Simulation summary

1. TlV5S8 (thallium vanadium sulfide) (Cm, no. 8): r2SCAN shifted to the HSE06 gap long-wavelength refractive index 3.43, electronic dielectric constant 11.8, n(589 nm) 3.38, long-wavelength birefringence 0.276, birefringence at 589 nm 0.661, direct absorption edge (α = 1 μm⁻¹) 1.48 eV